First-principles data

Ta₃Ti₃Ir₂ in R32, #155, on the lattice of Zr3Ti3Ir2 by r2SCAN -> density of states within about 0.2 eV of the Fermi level 0.815 states/eV per atom
Ta₃ReS₈ in P6̄m2, #187, +1.5% biaxial strain in the (0001) plane by LAK -> density of states within about 0.4 eV of the Fermi level 0.569 states/eV per atom